{"compound": "MnPd6In5", "space_group": "Cmmm", "method": "r²SCAN", "electrons per atom (filled shells, Mn 3d)": 5.4, "band centre from the Fermi level (filled shells, Mn 3d) [eV]": -3.52, "electrons per atom (filled shells, Pd 4d)": 9.4, "band centre from the Fermi level (filled shells, Pd 4d) [eV]": -3.32, "electrons per atom (filled shells, In 5s)": 1.0, "band centre from the Fermi level (filled shells, In 5s) [eV]": -6.71}
{"compound": "SrPt2AlSn", "space_group": "P4/nmm", "method": "r²SCAN", "electrons per atom (filled shells, Pt 5d)": 9.2, "band centre from the Fermi level (filled shells, Pt 5d) [eV]": -3.54, "electrons per atom (filled shells, Al 3p)": 2.2, "band centre from the Fermi level (filled shells, Al 3p) [eV]": -3.31, "electrons per atom (filled shells, Sn 5s)": 1.5, "band centre from the Fermi level (filled shells, Sn 5s) [eV]": -7.89}
{"compound": "Pt2Ge", "space_group": "I4/mmm", "method": "r²SCAN", "electrons per atom (filled shells, Pt 5d)": 9.0, "band centre from the Fermi level (filled shells, Pt 5d) [eV]": -3.75, "electrons per atom (filled shells, Ge 4s)": 1.4, "band centre from the Fermi level (filled shells, Ge 4s) [eV]": -10.18, "electrons per atom (filled shells, Ge 4p)": 2.8, "band centre from the Fermi level (filled shells, Ge 4p) [eV]": -5.19}
{"compound": "La3Au4Al4", "space_group": "Immm", "method": "r²SCAN", "electrons per atom (filled shells, Al 3p)": 2.3, "band centre from the Fermi level (filled shells, Al 3p) [eV]": -2.62}
{"compound": "Cu2PtGa", "space_group": "P21/m", "method": "r²SCAN", "electrons per atom (filled shells, Ga 4p)": 2.4, "band centre from the Fermi level (filled shells, Ga 4p) [eV]": -4.65}
{"compound": "TiPtCuGa intermetallic", "space_group": "#216", "method": "r²SCAN", "electrons per atom (filled shells, Ga 4s)": 1.2, "band centre from the Fermi level (filled shells, Ga 4s) [eV]": -7.63, "electrons per atom (filled shells, Ga 4p)": 2.8, "band centre from the Fermi level (filled shells, Ga 4p) [eV]": -3.86}
{"compound": "cesium gold iodide (CsAuI2)", "space_group": "#12", "method": "r2SCAN+rVV10", "electrons per atom (filled shells, Cs 5p)": 6.0, "band centre from the valence band top (filled shells, Cs 5p) [eV]": -7.83, "electrons per atom (filled shells, Au 5d)": 9.7, "band centre from the valence band top (filled shells, Au 5d) [eV]": -2.20, "electrons per atom (filled shells, I 5p)": 5.5, "band centre from the valence band top (filled shells, I 5p) [eV]": -1.58}
{"compound": "defect chalcopyrite Ga2MgSe4", "method": "r2SCAN+rVV10", "electrons per atom (filled shells, Ga 4s)": 1.0, "band centre from the valence band top (filled shells, Ga 4s) [eV]": -6.83, "electrons per atom (filled shells, Ga 4p)": 1.8, "electrons per atom (filled shells, Se 4p)": 4.7, "band centre from the valence band top (filled shells, Se 4p) [eV]": -1.96}
{"compound": "Sc4Cu2ZnGa intermetallic", "space_group": "#166", "method": "r²SCAN", "electrons per atom (filled shells, Sc 3d)": 1.9, "band centre from the Fermi level (filled shells, Sc 3d) [eV]": -1.80, "electrons per atom (filled shells, Cu 3d)": 9.7, "band centre from the Fermi level (filled shells, Cu 3d) [eV]": -3.20, "electrons per atom (filled shells, Zn 3d)": 9.9, "band centre from the Fermi level (filled shells, Zn 3d) [eV]": -7.25}
{"compound": "Mg2HfAl5", "space_group": "I4/mmm", "method": "r²SCAN", "electrons per atom (filled shells, Hf 5d)": 3.5, "band centre from the Fermi level (filled shells, Hf 5d) [eV]": -2.58, "electrons per atom (filled shells, Al 3p)": 2.4, "band centre from the Fermi level (filled shells, Al 3p) [eV]": -3.58}
{"compound": "C9H9Br2CuN2", "space_group": "#12", "method": "r2SCAN+rVV10", "electrons per atom (filled shells, N 2p)": 2.9, "band centre from the valence band top (filled shells, N 2p) [eV]": -6.21, "electrons per atom (filled shells, H 1s)": 0.6, "band centre from the valence band top (filled shells, H 1s) [eV]": -7.13, "electrons per atom (filled shells, Cu 3d)": 9.8, "band centre from the valence band top (filled shells, Cu 3d) [eV]": -0.86}
{"compound": "radium strontium selenide (RaSr5Se6)", "space_group": "#12", "method": "r2SCAN+rVV10", "electrons per atom (filled shells, Se 4p)": 5.5, "band centre from the valence band top (filled shells, Se 4p) [eV]": -1.09}
{"compound": "CrZr3S8", "space_group": "R-3m", "method": "r2SCAN+rVV10", "electrons per atom (filled shells, Cr 3d)": 4.7, "band centre from the Fermi level (filled shells, Cr 3d) [eV]": -1.90, "electrons per atom (filled shells, Zr 4d)": 2.6, "electrons per atom (filled shells, S 3p)": 4.5, "band centre from the Fermi level (filled shells, S 3p) [eV]": -2.22}
{"compound": "ZrV4W intermetallic", "space_group": "#216", "method": "r²SCAN", "electrons per atom (filled shells, Zr 4d)": 3.2, "band centre from the Fermi level (filled shells, Zr 4d) [eV]": -1.41, "electrons per atom (filled shells, V 3d)": 4.0, "band centre from the Fermi level (filled shells, V 3d) [eV]": -1.16, "electrons per atom (filled shells, W 5d)": 5.0, "band centre from the Fermi level (filled shells, W 5d) [eV]": -1.48}
{"compound": "C6H2Cl4InN2S4", "space_group": "#63", "method": "r2SCAN+rVV10", "electrons per atom (filled shells, Cl 3p)": 5.5, "band centre from the valence band top (filled shells, Cl 3p) [eV]": -2.45}
{"compound": "MnPt6Sn", "space_group": "P4/mmm", "method": "r²SCAN", "electrons per atom (filled shells, Mn 3d)": 5.5, "band centre from the Fermi level (filled shells, Mn 3d) [eV]": -2.82, "electrons per atom (filled shells, Pt 5d)": 9.0, "band centre from the Fermi level (filled shells, Pt 5d) [eV]": -3.38, "electrons per atom (filled shells, Sn 5s)": 1.4, "band centre from the Fermi level (filled shells, Sn 5s) [eV]": -8.08}
{"compound": "lanthanum nickel silicide (La2Ni9Si)", "space_group": "#65", "method": "r²SCAN", "electrons per atom (filled shells, La 5d)": 2.5, "band centre from the Fermi level (filled shells, La 5d) [eV]": -2.90, "electrons per atom (filled shells, La 4f)": 0.3, "band centre from the Fermi level (filled shells, La 4f) [eV]": -1.88, "electrons per atom (filled shells, Ni 3d)": 8.9, "band centre from the Fermi level (filled shells, Ni 3d) [eV]": -1.84}
{"compound": "Y5Sb4Se", "space_group": "#139", "method": "r2SCAN+rVV10", "electrons per atom (filled shells, Se 4p)": 4.7, "band centre from the Fermi level (filled shells, Se 4p) [eV]": -4.73}
{"compound": "Y3Au3Bi4", "space_group": "I-43d", "method": "r2SCAN+rVV10", "electrons per atom (filled shells, Y 4d)": 2.0, "band centre from the valence band top (filled shells, Y 4d) [eV]": -2.37, "electrons per atom (filled shells, Au 5d)": 9.6, "band centre from the valence band top (filled shells, Au 5d) [eV]": -5.08, "electrons per atom (filled shells, Bi 6s)": 1.7, "band centre from the valence band top (filled shells, Bi 6s) [eV]": -10.92}
{"compound": "Ag5Sn3", "space_group": "Cmcm", "method": "r²SCAN", "electrons per atom (filled shells, Ag 4d)": 9.8, "band centre from the Fermi level (filled shells, Ag 4d) [eV]": -5.11, "electrons per atom (filled shells, Sn 5s)": 1.7, "band centre from the Fermi level (filled shells, Sn 5s) [eV]": -6.98, "electrons per atom (filled shells, Sn 5p)": 2.8, "band centre from the Fermi level (filled shells, Sn 5p) [eV]": -3.09}
{"compound": "rubidium yttrium plutonium oxide (Rb4YPu3O12)", "space_group": "#71", "method": "r2SCAN+U", "electrons per atom (filled shells, Pu 5f)": 4.7, "band centre from the valence band top (filled shells, Pu 5f) [eV]": -1.88, "electrons per atom (filled shells, O 2p)": 4.7, "band centre from the valence band top (filled shells, O 2p) [eV]": -2.36}
{"compound": "Co2SnTa4Se12", "space_group": "C2/m", "method": "r2SCAN+rVV10", "electrons per atom (filled shells, Co 3d)": 7.8, "band centre from the Fermi level (filled shells, Co 3d) [eV]": -1.90, "electrons per atom (filled shells, Sn 5s)": 1.6, "band centre from the Fermi level (filled shells, Sn 5s) [eV]": -6.15, "electrons per atom (filled shells, Sn 5p)": 2.1, "electrons per atom (filled shells, Ta 5d)": 3.8}
{"compound": "Ba3YTc2O9", "space_group": "P63/mmc", "method": "r²SCAN", "electrons per atom (filled shells, O 2p)": 5.0, "band centre from the Fermi level (filled shells, O 2p) [eV]": -3.50}
{"compound": "barium strontium lead selenide (Ba2SrPbSe4)", "space_group": "#10", "method": "r2SCAN+rVV10", "electrons per atom (filled shells, Ba 5p)": 6.0, "band centre from the valence band top (filled shells, Ba 5p) [eV]": -12.17, "electrons per atom (filled shells, Pb 6s)": 2.0, "band centre from the valence band top (filled shells, Pb 6s) [eV]": -6.69, "electrons per atom (filled shells, Pb 6p)": 1.6, "electrons per atom (filled shells, Se 4p)": 5.3}